Within r2SCAN, tetragonal Pb4Pt4PdNi3 (space group I4mm) (-1.5% biaxial strain in the (100) plane) is found to have a strain normal to the (100) plane of 2.326 %. orthorhombic mercuric chloride (HgCl2) (space group Pnma) (+3% biaxial strain in the (100) plane) was studied in HSE06+D3, where its strain normal to the (100) plane equals -1.376 %. tetragonal WSr2O4 (space group I4/mmm) (+1% biaxial strain in the (100) plane) was studied in r2SCAN, where its strain normal to the (100) plane equals -0.881 %.